the transition state of the gas-phase protolysis Nb((CH3)3CN)(N(CH3)2)3 + N2H4 → Nb((CH3)3CN)(N(CH3)2)2(NH2NH) + HN(CH3)2, singlet path by ωB97X-D3(BJ) → imaginary frequency ν‡ (absolute value) 1056 cm⁻¹, net Hirshfeld charge on the first reactant moiety -0.09 e
transition state of the gas-phase silylation Cu(dmap)2 + SiHCl3 → Cu(SiCl3)(dmap) + Hdmap, doublet path, step 1 of 2; Hdmap: 1-dimethylamino-2-propanol, dmap: 1-dimethylamino-2-propoxide by ωB97X-D3(BJ) → imaginary frequency ν‡ (absolute value) 1371 cm⁻¹, net Hirshfeld charge on the first reactant moiety 0.28 e, fragment spin population of reactant 1 1.00
the transition state of the gas-phase silylation Mo(CH2CHCH2)4 + Si2H6 → Mo(CH2CHCH2)3(SiH3) + SiH3CH2CHCH2, singlet path by ωB97X-D3(BJ) → imaginary frequency ν‡ (absolute value) 205 cm⁻¹, molybdenum–silicon interatomic distance for the additional bond joining the reactants 2.72 Å, Mayer bond order (MBO) of the additional Mo–Si bond linking the reactants 0.47, r(C-Si) for the shorter additional inter-reactant bond 2.53 Å, C–Si Mayer bond order (shorter extra bond linking the reactants) 0.19, C–Si bond length for the longer additional bond between the two reactants 2.57 Å
the transition state of the gas-phase protolysis Ti(CH3)Cl3 + CH3CH(CH3)OH → Ti(CH3CH(CH3)O)Cl3 + CH4, singlet path by ωB97X-D3(BJ) → imaginary frequency ν‡ (absolute value) 1371 cm⁻¹, titanium–hydrogen interatomic distance for the additional bond joining the reactants 1.93 Å, Mayer bond order (MBO) of the additional Ti–H bond linking the reactants 0.16, net Hirshfeld charge on the first reactant moiety -0.09 e
the transition state of the gas-phase ligand exchange SiH2I2 + Si(CH3)3(N(CH3)2) → SiHI2N(CH3)2 + SiH(CH3)3, singlet path by ωB97X-D3(BJ) → imaginary frequency ν‡ (absolute value) 170 cm⁻¹, r(Si–Si) for the extra bond between the two reactant fragments 2.80 Å, Mayer BO of the additional intermolecular Si-Si bond between the reactants 0.19, net Hirshfeld charge on the first reactant moiety -0.16 e
transition state of the gas-phase ligand exchange Ir(acac)3 + BH3 → IrH(acac)2 + BH2OC(CH3)(CHC(CH3)(O)), singlet path, step 2 of 2; acac: acetylacetonate by ωB97X-D3(BJ) → imaginary frequency ν‡ (absolute value) 108 cm⁻¹, net Hirshfeld charge on the first reactant moiety 0.07 e
saddle point for the gas-phase ReF6 + AlH(CH3)2 → ReHF5 + Al(CH3)2F ligand-exchange reaction, doublet (S = 1/2) path, step 1 of 2 by ωB97X-D3(BJ) → imaginary frequency ν‡ (absolute value) 219 cm⁻¹, net Hirshfeld charge on the first reactant moiety 0.15 e, fragment spin population of reactant 1 0.97
transition state of the gas-phase abstraction Ir(EtCp)(CO)2 + H → Ir(cyclo[C(CH2CH2)CHCHCHCH])(CO)2 + H2, doublet reaction channel by ωB97X-D3(BJ) → imaginary frequency ν‡ (absolute value) 1385 cm⁻¹, net Hirshfeld charge on the first reactant moiety 0.03 e, fragment spin population of reactant 1 0.62
first transition state in the aqueous cleavage of the Ti-N bond of Ti(OOH)(OH)2-NHTi(OH)3 (a cluster model of titanium nitride in peroxide) by HCl, 3 further explicit waters, etchant at 1 mol/L, its parts already together, a path on which the metal first binds the new group; at this point: Ti-Cl forms by B3LYP-D4/C-PCM → imaginary frequency (absolute value) 137 cm⁻¹
the transition state of the gas-phase protolysis Rh(hfac)(CO)2 + HCl → RhCl(CO)2 + Hhfac, singlet path; Hhfac: hexafluoroacetylacetone (enol), hfac: hexafluoroacetylacetonate by ωB97X-D3(BJ) → imaginary frequency ν‡ (absolute value) 125 cm⁻¹, net Hirshfeld charge on the first reactant moiety -0.11 e
saddle point for the gas-phase RuH(O)F3 + SiH4 → RuH2(O)F2 + SiH3F ligand-exchange reaction, S = 0 pathway by ωB97X-D3(BJ) → imaginary frequency ν‡ (absolute value) 260 cm⁻¹, ruthenium–silicon interatomic distance for the additional bond joining the reactants 2.97 Å, Mayer bond order (MBO) of the additional Ru–Si bond linking the reactants 0.21, net Hirshfeld charge on the first reactant moiety -0.11 e
transition state of the gas-phase oxygen transfer Ir(acac)(cod) + N2O → IrO(acac)(cod) + N2, singlet path; acac: acetylacetonate, cod: 1,5-cyclooctadiene by ωB97X-D3(BJ) (remark: spin-contaminated) → imaginary frequency ν‡ (absolute value) 632 cm⁻¹, net Hirshfeld charge on the first reactant moiety 0.36 e, unsigned net spin population on reactant 1's atoms 0.67
the transition state of the gas-phase ligand exchange Ru(C2H5)Cp(CO)2 + TiCl4 → RuCpCl(CO)2 + Ti(C2H5)Cl3, singlet path by ωB97X-D3(BJ) → imaginary frequency ν‡ (absolute value) 138 cm⁻¹, net Hirshfeld charge on the first reactant moiety 0.51 e
transition state of the gas-phase protolysis Ni(CH2CHCH2)Cp + HN(CH3)2 → Ni(N(CH3)2)Cp + CH3CHCH2, along the triplet reaction path by ωB97X-D3(BJ) → imaginary frequency ν‡ (absolute value) 1354 cm⁻¹, net Hirshfeld charge on the first reactant moiety 0.04 e, fragment spin population of reactant 1 1.86
the transition state of the gas-phase ligand exchange RuOF4 + BCl3 → RuOClF3 + BCl2F, singlet path by ωB97X-D3(BJ) → imaginary frequency ν‡ (absolute value) 156 cm⁻¹, net Hirshfeld charge on the first reactant moiety 0.11 e
the transition state of the gas-phase protolysis Ti(N(CH3)2)4 + H2O2 → Ti(N(CH3)2)3(OOH) + HN(CH3)2, singlet path by ωB97X-D3(BJ) → imaginary frequency ν‡ (absolute value) 669 cm⁻¹, net Hirshfeld charge on the first reactant moiety 0.13 e
transition state of the gas-phase abstraction MoCp2Cl2 + CH3 → MoCp2Cl + CH3Cl, doublet reaction channel by ωB97X-D3(BJ) → imaginary frequency ν‡ (absolute value) 548 cm⁻¹, net Hirshfeld charge on the first reactant moiety -0.01 e, fragment spin population of reactant 1 0.39
transition state of the gas-phase protolysis Al(CH3CH(CH3)O)(CH3)2 + PH3 → Al(CH3)2(PH2) + CH3CH(CH3)OH, S = 0 pathway by ωB97X-D3(BJ) → imaginary frequency ν‡ (absolute value) 1206 cm⁻¹, net Hirshfeld charge on the first reactant moiety 0.00 e
activated complex in the gas-phase protolytic reaction between SiH(CH3)3 and HBr that yields SiHBr(CH3)2 and CH4, S = 0 pathway by ωB97X-D3(BJ) → imaginary frequency ν‡ (absolute value) 326 cm⁻¹, silicon–hydrogen interatomic distance for the additional bond joining the reactants 1.84 Å, Mayer bond order (MBO) of the additional Si–H bond linking the reactants 0.18, net Hirshfeld charge on the first reactant moiety 0.36 e
activated complex in the gas-phase protolytic reaction between Ga(C2H5)2Cl and HCl that yields Ga(C2H5)Cl2 and C2H6, S = 0 pathway by ωB97X-D3(BJ) → imaginary frequency ν‡ (absolute value) 1025 cm⁻¹, net Hirshfeld charge on the first reactant moiety 0.04 e
transition state of the gas-phase abstraction Sc(Me-amd)Cp2 + CH3 → Sc(CH3NC(CH3)NCH2)Cp2 + CH4, doublet path; Me-amd: N,N'-dimethylacetamidinate by ωB97X-D3(BJ) → imaginary frequency ν‡ (absolute value) 1452 cm⁻¹, net Hirshfeld charge on the first reactant moiety 0.04 e, fragment spin population of reactant 1 0.43
transition state of the gas-phase protolysis MoHCp(CO)3 + N2H4 → MoH(NH2NH)(CO)3 + CpH, S = 0 pathway by ωB97X-D3(BJ) → imaginary frequency ν‡ (absolute value) 1310 cm⁻¹, net Hirshfeld charge on the first reactant moiety -0.15 e
transition state of the gas-phase reaction MoO2(acac)2 + C6H5OH → MoO(OC6H5)(acac)2(OH), singlet path; second reactant: a molecular model of a phenolic hydroxyl; surface modeled: an oxidised carbon mask, or a resist; acac: acetylacetonate by ωB97X-D3(BJ) → imaginary frequency ν‡ (absolute value) 1244 cm⁻¹, net Hirshfeld charge on the first reactant moiety 0.09 e
the transition state of the gas-phase ligand exchange TaHI4 + SiH4 → TaH2I3 + SiH3I, singlet path by ωB97X-D3(BJ) → imaginary frequency ν‡ (absolute value) 245 cm⁻¹, tantalum–silicon interatomic distance for the additional bond joining the reactants 3.26 Å, Mayer bond order (MBO) of the additional Ta–Si bond linking the reactants 0.21, net Hirshfeld charge on the first reactant moiety 0.05 e
transition state of the gas-phase ligand exchange TiH(CH3)Cp2 + SiH4 → TiH2Cp2 + SiH3CH3, S = 0 pathway by ωB97X-D3(BJ) → imaginary frequency ν‡ (absolute value) 268 cm⁻¹, titanium–silicon interatomic distance for the additional bond joining the reactants 2.73 Å, Mayer bond order (MBO) of the additional Ti–Si bond linking the reactants 0.45, r(H–H) for the extra bond between the two reactant fragments 1.29 Å, Mayer BO of the additional intermolecular H-H bond between the reactants 0.14, net Hirshfeld charge on the first reactant moiety 0.16 e
the second transition state in the aqueous cleavage of the Hf-O bond of Hf(OH)3-OTi(OH)3 (a cluster model of doped or mixed HfO2) by HF with H3O⁺, 3 further explicit waters, etchant at 1 mol/L, its parts already together, a path on which the metal first binds the new group; at this point: 2 H transfers by B3LYP-D4/C-PCM → imaginary frequency (absolute value) 579 cm⁻¹
the transition state of the gas-phase oxidative addition Ir(acac)(cod) + CH4 → IrH(acac)(CH3)(cod), singlet path; acac: acetylacetonate, cod: 1,5-cyclooctadiene by ωB97X-D3(BJ) → imaginary frequency ν‡ (absolute value) 937 cm⁻¹, net Hirshfeld charge on the first reactant moiety 0.02 e
transition state of the gas-phase ligand exchange Ir(CH2CHCHCH2)Cp + Al(CH3)3 → Ir(CH2CHCHCH2)(CH3) + Al(CH3)2Cp, singlet pathway, elementary step 2 of 2 by ωB97X-D3(BJ) → imaginary frequency ν‡ (absolute value) 132 cm⁻¹, iridium–aluminum interatomic distance for the additional bond joining the reactants 2.51 Å, Mayer bond order (MBO) of the additional Ir–Al bond linking the reactants 0.25, net Hirshfeld charge on the first reactant moiety 0.09 e
second transition state in the aqueous cleavage of the Sn-O bond of Sn(OH)3-OIn(OH)2(H2O) (a cluster model of an oxide of In, Ga, Zn or Sn, such as IGZO or ITO) by HCl, 3 further explicit waters, etchant at 1 mol/L, its parts already together, a path on which the metal first binds the new group; at this point: Sn-O breaks by B3LYP-D4/C-PCM → imaginary frequency (absolute value) 86 cm⁻¹
activated complex in the gas-phase protolytic reaction between WF6 and CH3SH that yields W(CH3S)F5 and HF, S = 0 pathway by ωB97X-D3(BJ) → imaginary frequency ν‡ (absolute value) 491 cm⁻¹, net Hirshfeld charge on the first reactant moiety -0.16 e
second transition state in the aqueous cleavage of the Si-O bond of SiH3-OH by HF, 3 further explicit waters, etchant at 1 mol/L, associative path; at this point: 2 H transfers by B3LYP-D4/C-PCM → imaginary frequency (absolute value) 356 cm⁻¹
transition state of the gas-phase oxidative addition Ir(EtCp)(CO) + CH3CH2I → Ir(C2H5)(EtCp)I(CO), S = 0 pathway by ωB97X-D3(BJ) → imaginary frequency ν‡ (absolute value) 471 cm⁻¹, net Hirshfeld charge on the first reactant moiety -0.11 e